Calculated properties

reaction Al(CH3)3* → Al(CH3)2* + CH3* on Ru(10-15) precovered with 2.4 Me-amd per nm², 1.69 nm² cell, Me-amd: N,N'-dimethylacetamidinate by harmonic transition-state theory on r²SCAN+rVV10//rev-vdW-DF2 (remark: the same calculation in rev-vdW-DF2 missed its lab check on clean surfaces' barriers; the barrier may be far too high, as the path may not begin at the reactant's lowest pose; any barrier to entering the layer is left out; may be too fast, as any rise to the separated fragments isn't counted) → decadic logarithm of the reactive sticking coefficient at 300 °C in the absence of blocking by the layer 0.0